Simulation summary

Calculations on the 2D heterostructure WS$_2$/ZrSSe with HSE06 with r²SCAN's spin-orbit shift yield a calculated band gap of ZrSSe of 1.38 eV and a calculated band gap of WS$_2$ of 2.04 eV. Calculations on hexagonal GaN(11$\bar{2}$0)/Ca$_3$Ti$_2$O$_7$(100), coincidence cell 2 with r²SCAN+rVV10 yield a work of separation (WoS) of 2.48 J/m², a shortest distance across the interface of 2.00 Å and an interface dipole of 3.51 eV.